Simulation summary

Ge-doped 3C-SiC (F-43m) with 3.7% of the C sites substituted (1.8×10²¹ cm⁻³), neutral dopants in a periodic supercell, undoped r2SCAN lattice parameters, without SOC by TASK on r2SCAN geometries (remark: not checked against measurements) -> CBM shift upon doping, with host-core alignment -0.031 eV, Bloch spectral weight of the CB edge 97 %, Ge character of the CBM 3.3 %
4H-SiC (space group P6₃mc) in which B replaces 6.25% of the C atoms (3.0×10²¹ cm⁻³), ordered array of neutral impurities on quasi-cubic (k) sites, 4 nearest-neighbor Si, pure host's r2SCAN lattice, local symmetry 3m, spin-orbit coupling neglected by HSE06 on r2SCAN geometries (remark: not checked against measurements; another form is close in energy, and other methods may prefer it; its carriers are neither clearly free nor bound) -> CBM shift upon doping, with host-core alignment 0.144 eV, Bloch spectral weight of the CB edge 98 %, B character of the CBM 2.4 %, conduction band edge spin splitting (minority minus majority) 0.021 eV
3C-SiC:In (F-43m, 0.926% of Si sites, [In] = 4.5×10²⁰ cm⁻³), neutral dopants in a periodic supercell, undoped r2SCAN lattice parameters, without SOC by TASK on r2SCAN geometries (remark: not checked against measurements; its carriers are neither clearly free nor bound) -> CBM shift upon doping, with host-core alignment 0.036 eV, Bloch spectral weight of the CB edge 99 %, In character of the CBM 0.9 %, conduction band edge spin splitting (minority minus majority) 0.000 eV
3C-SiC (F-43m) with N on 6.25% of the Si sites (3.0×10²¹ cm⁻³), periodic array of neutral dopants, at the undoped r2SCAN lattice, site symmetry 3m, no spin-orbit coupling by r²SCAN (remark: not checked against measurements) -> CBM shift upon doping, with host-core alignment 0.261 eV, Bloch spectral weight of the CB edge 83 %, N character of the CBM 2.6 %, conduction band edge spin splitting (minority minus majority) -0.045 eV
4H-SiC (space group P6₃mc) in which Bi replaces 2.78% of the C atoms (1.3×10²¹ cm⁻³), uncharged dopants in a regular array, each on a hexagonal site next to 4 silicon atoms, r2SCAN lattice as before doping, 3m symmetry at the dopant, SOC ignored by TASK on r2SCAN geometries (remark: not checked against measurements; another form is close in energy, and other methods may prefer it) -> CBM shift upon doping, with host-core alignment -0.238 eV, Bloch spectral weight of the CB edge 86 %, Bi character of the CBM 5.0 %, conduction band edge spin splitting (minority minus majority) 0.112 eV
Al-doped 3C-SiC (F-43m) with 3.12% of the C sites substituted (1.5×10²¹ cm⁻³), neutral dopants in a periodic supercell, undoped r2SCAN lattice parameters, without SOC by r²SCAN (remark: not checked against measurements) -> CBM shift upon doping, with host-core alignment 0.034 eV, Bloch spectral weight of the CB edge 95 %, Al character of the CBM 2.7 %, conduction band edge spin splitting (minority minus majority) 0.024 eV
4H-SiC (space group P6₃mc) in which Ga replaces 2.78% of the C atoms (1.3×10²¹ cm⁻³), uncharged dopants in a regular array, each on a hexagonal site next to 4 silicon atoms, r2SCAN lattice as before doping, 3m symmetry at the dopant, SOC ignored by TASK on r2SCAN geometries (remark: not checked against measurements; another form is close in energy, and other methods may prefer it) -> CBM shift upon doping, with host-core alignment -0.004 eV, Bloch spectral weight of the CB edge 94 %, Ga character of the CBM 4.1 %, conduction band edge spin splitting (minority minus majority) 0.017 eV
β-Ga2O3 (C2/m) with 2.78% I occupancy of the O sublattice (N_I = 1.6×10²¹ cm⁻³), periodic array of neutral dopants, site beside 3 Ga (1 of them tetrahedral), at the undoped r2SCAN lattice, no spin-orbit coupling by LAK on r2SCAN geometries (remark: not checked against measurements; forms that distort the whole host were lower) -> CBM shift upon doping, with host-core alignment 0.049 eV, Bloch spectral weight of the CB edge 92 %, I character of the CBM 1.5 %
R3m-phase InGaZnO4 doped on the Zn site at Si/(Si + Zn) = 25 at.% (3.1×10²¹ Si atoms/cm³), Ga and Zn on separate crystal planes, periodically arranged neutral dopants, cell fixed to the undoped r2SCAN one, spin-orbit interaction omitted by HSE06 on r2SCAN geometries (remark: not checked against measurements) -> CBM shift upon doping, with host-core alignment -0.682 eV, Bloch spectral weight of the CB edge 95 %, Si character of the CBM 1.6 %
2H-WS2 (P63/mmc) with 6.25% of the S atoms replaced by N (2.3×10²¹ cm⁻³), bulk layered material, ordered neutral dopants, lattice constants fixed at pristine r2SCAN+rVV10 values, SOC neglected by TASK on r2SCAN+rVV10 geometries (remark: not checked against measurements; its carriers are neither clearly free nor bound) -> CBM shift upon doping, with host-core alignment 0.141 eV, Bloch spectral weight of the CB edge 86 %, N character of the CBM 0.6 %
β-Ga2O3 (C2/m) with 2.78% S occupancy of the O sublattice (N_S = 1.6×10²¹ cm⁻³), periodic array of neutral dopants, site beside 3 Ga (1 of them tetrahedral), at the undoped r2SCAN lattice, no spin-orbit coupling by r²SCAN (remark: not checked against measurements) -> CBM shift upon doping, with host-core alignment 0.137 eV, Bloch spectral weight of the CB edge 97 %, S character of the CBM 1.6 %
2H-WSe2 (P63/mmc) with N on 6.25% of the Se sites (2.0×10²¹ cm⁻³), bulk layered crystal, periodic array of neutral dopants, at the undoped r2SCAN+rVV10 lattice, no spin-orbit coupling by HSE06 on r2SCAN+rVV10 geometries (remark: not checked against measurements; its carriers are neither clearly free nor bound) -> CBM shift upon doping, with host-core alignment 0.177 eV, Bloch spectral weight of the CB edge 84 %, N character of the CBM 0.6 %
4H-SiC (space group P6₃mc) in which Sb replaces 2.78% of the C atoms (1.3×10²¹ cm⁻³), uncharged dopants in a regular array, each on a hexagonal site next to 4 silicon atoms, r2SCAN lattice as before doping, 3m symmetry at the dopant, SOC ignored by HSE06 on r2SCAN geometries (remark: not checked against measurements; another form is close in energy, and other methods may prefer it) -> CBM shift upon doping, with host-core alignment -0.216 eV, Bloch spectral weight of the CB edge 93 %, Sb character of the CBM 5.5 %
3C-SiC (F-43m) with Bi on 6.25% of the C sites (3.0×10²¹ cm⁻³), periodic array of neutral dopants, at the undoped r2SCAN lattice, no spin-orbit coupling by r²SCAN (remark: not checked against measurements) -> CBM shift upon doping, with host-core alignment -0.255 eV, Bloch spectral weight of the CB edge 93 %, Bi character of the CBM 5.9 %
2H-phase WSe2 (P63/mmc) with 1.56% N-for-Se substitution (dopant concentration 5.0×10²⁰ cm⁻³), bulk layered material, ordered neutral dopants, lattice constants fixed at pristine r2SCAN+rVV10 values, SOC neglected by LAK on r2SCAN+rVV10 geometries (remark: not checked against measurements; its carriers are neither clearly free nor bound) -> CBM shift upon doping, with host-core alignment 0.053 eV, Bloch spectral weight of the CB edge 94 %, N character of the CBM 0.3 %, conduction band edge spin splitting (minority minus majority) 0.020 eV
N-doped 3C-SiC (F-43m) with 3.12% of the Si sites substituted (1.5×10²¹ cm⁻³), without spin-orbit coupling, r2SCAN cell size and shape kept as before doping, periodically spaced neutral dopants, local point group 3m by HSE06 on r2SCAN geometries (remark: not checked against measurements) -> CBM shift upon doping, with host-core alignment 0.132 eV, Bloch spectral weight of the CB edge 91 %, N character of the CBM 1.7 %, conduction band edge spin splitting (minority minus majority) -0.040 eV